First-principles data

Within Meep, on r2SCAN, Co₅Ru₂Si (No. 55) is found to have a WGP ER (λ = 248 nm) of 23.3 dB and a wire-grid transmittance T at λ = 248 nm of 48 %.
Sb₂AsS₂ (No. 12) was studied in r2SCAN+rVV10, where its wavenumber of the strongest IR band equals 109 cm-1, its IR intensity of the strongest mode equals 988 km/mol per formula unit, its volume-normalised total infrared band strength equals 23.40 km/mol per Å³, its ratio of strongest-line to total infrared intensity (I_max/I_tot) equals 34 % and its frequency of the highest optical mode at q = 0 neglecting LO–TO splitting equals 327 cm-1.
Within Boltzmann equation in r2SCAN+rVV10, with S's mass set to 79, CdAlSbS (No. 160) (temperature: 300, mass of: S, mass: 79.0) is found to have a wave-like tunneling fraction of the lattice thermal conductivity at 300 K from the Boltzmann transport equation in r2SCAN with the mass of one element altered of 0.62 %, a 4-phonon to total scattering rate ratio τ_4ph⁻¹/τ_tot⁻¹ for heat-carrying modes with one element's mass rescaled (phonon BTE, r2SCAN, 300 K) of 16.6 %, a phonon mean free path at 50% cumulative lattice thermal conductivity at 300 K (BTE, r2SCAN, one element's mass changed) of 64.5 nm, a lattice thermal conductivity along the a axis at 300 K from the Boltzmann transport equation in r2SCAN with the atomic mass of one element changed of 8.21 W/m-K, a κ_L along b at 300 K (r2SCAN, phonon BTE, modified mass for one element) of 8.21 W/m-K and a c-axis lattice thermal conductivity at 300 K from the Boltzmann transport equation in r2SCAN with the atomic mass of one element altered of 7.20 W/m-K.
Within r2SCAN, rock-salt BaTe (Fm-3m) is found to have a rigidity modulus of 18 GPa and a Young's modulus E of 45 GPa.